First-principles data

Crystal; Space group; Method; Remark; ΔHf [eV atom⁻¹]
BaGaSiF; P4/nmm, #129; PET-MAD-S 1.6 (machine-learned potential); -; -1.78
Cs2Cu2SSe; Amm2, #38; MACE-MPA-0+D3(BJ) (machine-learned potential); -; -0.72
In3AlP2Sb2; Pm, #6; DFT-PBEsol; -; -0.16
Pb3ZnSTe3; R3m, #160; optB86b-vdW; doubtful: it includes the strain energy of another functional's geometry; -0.39